{"compound": "amorphous Si3N4 with 4.3 NH2 and 4.3 NH per nm² versus amorphous SiO2 with 4.1 OH per nm²", "system": "initial uptake of (ethylcyclopentadienyl)(pyrrolyl)ruthenium with no inhibitor, precursor at 10 Pa", "method": "transition-state theory on optB88-vdW//r2SCAN+rVV10 (no better than guessing on published processes)", "remark": "r2SCAN+rVV10 missed its lab check on sticking probabilities; first steps on ideal surfaces, not a film's selectivity; one patch of a glass that a learned potential made; the slab has a lower form; this approach missed its lab check on selectivity; uptake on SiO2 is rough", "log10 of the uptake rate ratio of Si₃N₄ to SiO₂ at 150 °C": -14.6, "log10 of the uptake rate ratio of Si₃N₄ to SiO₂ at 350 °C": -7.9}